Crystal & Case & Method & Remark & Result \\
\hline
free-standing ZrO$_2$ slab (parent phase: tetragonal P42/nmc, orientation: (101), cation layers: 6) & indexed on a 3.6 × 3.6 × 5.2 Å cell, 1×2 cell, bare, 2 Al for Zr and 1 O vacancy per 91 Å² cell, dopants in the second cation layer & one-shot HSE06 on r2SCAN+rVV10 orbitals and geometries & not checked against measurements; includes a move of the O vacancy to the surface & ΔE$_{sol}$ vs. corundum and monoclinic ZrO$_2$ 0.375 eV per Al \\
free-standing (111) slab of polar orthorhombic (Pca21) HfO$_2$ with 6 cation layers & polar axis c, with 1 × (OH⁻ added on the positive face and H⁺ added on the negative face), doped with 1 Al for Hf and 1 interstitial H per 45 Å² cell, dopants in the middle layers & LDA on r2SCAN+rVV10 geometries & not checked against measurements & Al doping energy ΔE with uptake of corundum Al2O3 and H$_2$O and release of m-HfO$_2$ 0.843 eV per Al \\